According to PBE, Hf3ZrO8 (P-4m2) has an atomic volume of 11.4 Å^3/atom.

According to PBEsol, PtPd2Co3Si3 (Amm2) has a net spin moment of 0.18 Bohr magnetons per atom.

At the LAK level, Pb2HfTiO6 (P4/mmm) shows a calculated E_g of 2.20 eV.

At the MACE-MPA-0 (machine-learned potential) level, InAgTe2 (P-421m) (+4.5% biaxial strain in the (100) plane) shows a strain-induced change in total energy of 14.06 meV per atom and a mean in-plane stress σ_∥ (positive = tensile) of 1.579 GPa.